DFT results

Formula & Space group & Theory & Remark & Result \\
\hline
ZrTa2Ge3 & P-6m2 & r2SCAN & the magnetic order is undecided & net magnetic moment 0.19 μB per atom \\
MnPdF6 & R-3 & r2SCAN+U & - & bulk modulus 37 GPa \\